DFT results

r²SCAN run on amorphous In-Ga-O with In:Ga = 1:1, Ga atom (bonded to 4 O; 2.34 Å from the defect) at interstitial H (charge -1; as H on metal; nearest metals In at 1.8 Å, Ga at 2.3 Å, Ga at 2.9 Å, In at 3.0 Å and Ga at 3.2 Å) (remark: not checked against measurements; a learned potential made the glass; usually not the lowest form at this charge; without the cell's charged background, about 0.2 eV higher per unit of positive charge; with the core hole its sign may differ) finished: Ga 1s binding energy shift in the initial-state approximation, relative to the Ga mean in the pristine film = -0.01 eV, defect-induced initial-state shift in the Ga 1s binding energy of the same atom = -0.12 eV
r²SCAN run on Ga2O3 with an amorphous structure, Ga atom (bonded to 5 O; 3.39 Å from the defect) at an O vacancy holding one H (charge +1; as H on metal; the missing O was bonded to 3 Ga; nearest metals Ga at 1.9 Å, Ga at 2.2 Å, Ga at 2.3 Å, Ga at 3.3 Å and Ga at 3.7 Å) (remark: not checked against measurements; a learned potential made the glass; without the cell's charged background, about 0.2 eV higher per unit of positive charge; with the core hole its sign may differ) finished: Ga 1s binding energy shift in the initial-state approximation, relative to the Ga mean in the pristine film = 0.22 eV, defect-induced initial-state shift in the Ga 1s binding energy of the same atom = -0.08 eV